Calculated properties

## clean diamond(001)-2×1, neutral P atom on C's site, 1.01 nm² cell
r2SCAN+rVV10 results
remark: a carrier lies partly on the slab's underside; its electronic state is in doubt; the reference's carrier lies at the surface, so it depends on that one's depth
Bader charge of the P atom (in the fourth atomic layer (under a dimer row)): 3.24 e
Bader charge of the P atom (in the ninth atomic layer): 3.22 e

## clean GaSb (110) facet, reaction P (adatom) + Sb (top layer) → P (top layer) + Sb (adatom) (incorporation of an adatom), 1.58 nm² simulation cell
r2SCAN+rVV10 results
remark: includes a rearrangement of the surface
Bader charge of the P atom (in the top layer): -0.80 e